tetragonal SrCaRu2O6 (space group No. 123), P = 12 GPa / DFT (PBEsol) / lattice constant a 3.819 Å / lattice constant c 7.633 Å / density 6.351 g/cm³ / mean distance to the nearest neighbour 2.061 Å / shortest distance from O to its first shell of neighbours 1.895 Å / longest distance from O to its first shell of neighbours 1.921 Å
NaZn2Al2 (space group I4/mmm) / DFT-LDA / lattice constant a 3.903 Å / lattice constant c 11.91 Å / density 3.803 g/cm³ / mean distance to the nearest neighbour 2.669 Å